Calculated properties

monoclinic HfO2, zirconium substitutional on hafnium, charge 0, atom: O with 2 Hf at 2.04 to 2.13 Å and 1 Zr at 2.06 Å, 2.1 Å from the defect
functional: r²SCAN
ground-state partial charge on oxygen from Bader analysis: -1.30 e
change in O Bader charge relative to the perfect crystal: -0.01 e

hydroxylated α-Al2O3(0001) (15.3 bridging OH/nm²), surface O atom (bonded to 2 Al, and to Hf of the adsorbate; accepting an H bond from O; level with the adsorbate-free surface's top heavy atom) beside the adsorbed product of the step O-H* + Hf(NEt2)4 → O-Hf(NEt2)3* + HNEt2, areal coverage of 0.73 per square nanometer
functional: r2SCAN on r2SCAN+rVV10 geometries
remark: the product may have lower forms
Bader effective charge of oxygen in the ground state: -1.51 e
Bader charge on O in the core-hole state, including the charge of the hole: -0.88 e

α-cristobalite SiO2(101) with 2.4 OSiMe3 and 2.4 OH per nm², surface O atom (bonded to H and Si, and to Ga of the adsorbate; 3.4 Å below the adsorbate-free surface's top heavy atom) beside intact adsorbed GaMe3, coverage 0.61 per nm²
functional: r2SCAN on r2SCAN+rVV10 geometries
remark: one of several forms of this termination
Bader effective charge of oxygen in the ground state: -1.47 e
Bader charge on O in the core-hole state, including the charge of the hole: -1.02 e